r²SCAN predicts that tetragonal TiNiAg (I4mm) has a wavelength (dip in reflectance) of 650 nm and a reflectance (dip in reflectance) of 47 %. r²SCAN predicts that monoclinic Y2Mg3Ga2 (C2/m) has a resistivity times mean free path along worst axis of 26.4 ×10⁻¹⁶ Ω m². r²SCAN predicts that monoclinic Sr5Cr2N6 (C2/c) has a largest spin moment within a sphere of 0.92 μB and a best other order less best altermagnet of -73 meV per magnetic atom. r²SCAN predicts that rhombohedral Sc2PdAl3 (R-3m) has an elastic constant (C11) of 201 GPa, an elastic constant (C12) of 58.7 GPa, an elastic constant (C13) of 61.1 GPa, an elastic constant (C33) of 226 GPa, an elastic constant (C44) of 68.1 GPa and an elastic constant (C14) of 2.7 GPa. r²SCAN predicts that cubic Hf2FeCo (Fm-3m) has a bulk modulus of 157 GPa. HSE gives orthorhombic CsAmMo2O8 (Pccm) a theoretical band gap of 3.4 eV. r²SCAN predicts that Mg6PtAg2 (P-3m1) has a resistivity times mean free path along worst axis of 12.1 ×10⁻¹⁶ Ω m². r2SCAN shifted to the HSE06 gap gives rhombohedral Ga3VO7 (R3m) a refractive index at 589 nm (across c) of 2.01 and a refractive index at 589 nm (along c) of 1.94. r²SCAN predicts that tetragonal NaPu(SO4)2 (I-4) has a magnetisation of 0.42 T. r2SCAN+rVV10 predicts that triclinic C26H34Ag2N10O6 (P-1) has an electrons per atom (filled shells, N 2p) of 3.9, a band centre from the valence band top (filled shells, N 2p) of -4.37 eV, an electrons per atom (filled shells, H 1s) of 0.6 and a band centre from the valence band top (filled shells, H 1s) of -6.16 eV. r²SCAN predicts that tetragonal NbPd3In2 (P4/mmm) (remark: metallic, and in good metals electrons carry most of the heat) has a bulk over shear modulus of 3.18, a longitudinal sound speed of 4.58 km/s, a transverse sound speed of 2.15 km/s, a mean sound speed of 2.42 km/s, a Debye temperature of 281 K and a minimum lattice thermal conductivity of 0.75 W/(m K). r²SCAN predicts that orthorhombic ZrPTe (Immm) has a sunlight absorbed by an opaque piece of 58 %, a daylight through a 10 nm film of 36 %, a width of hyperbolic range of 0.00 eV and a mean interband ε2 from 800 to 2500 nm of 15.